Simulation summary

Q: What does r²SCAN give for the MnFe2Ge(110) surface [F-43m] (4.0 Å thick layer)?
A: The electronic DOS in a window of about ±0.2 eV centered on the Fermi energy is 0.739 states/eV per atom, the spin polarisation of the electronic states near the Fermi level is -8.76 % and the maximum local spin moment is 3.899 μ_B.

Q: What does mBEEF give for YAgSe2 [P-3m1]?
A: The theoretical band-gap energy is 1.73 eV.

Q: What does HSE give for a Pb substitutional on Sn (Pb_Sn) in SnGe2Si9 [Cm] (sublattice concentration 1/4)?
A: The theoretical largest Eg near the Fermi energy is 0.802 eV and the theoretical ε(lowest unoccupied) − ε(highest occupied) is 0.802 eV.

Task: estimate the HSE result for a N substitutional on S (N_S) (site 1 of 2) in Nb2S [C2/m] (sublattice concentration 1/12).
Answer: electronic DOS in a window of about ±0.4 eV centered on the Fermi energy 0.426 states/eV per atom

Task: estimate the r²SCAN result for LiAlCu6 [P4/mmm].
Answer: average volume per atom 11.9 Å³ per atom

Task: estimate the HSE03 result for the WPt2(001) surface [Cmcm] (11.3 Å thick layer).
Answer: workfunction 5.43 eV

Task: estimate the r2SCAN+D3(BJ) result for a sheet of Sb4S2SeTe3 [Cm] (2 layers).
Answer: direction-averaged hole mass mh (harmonic mean) 0.649 mₑ

Task: estimate the HSE result for Sb substituting for Zn in Hg3ZnS4 [P-43m] (1 in 4).
Answer: theoretical largest Eg near the Fermi energy 1.002 eV and theoretical ε(lowest unoccupied) − ε(highest occupied) 0.000 eV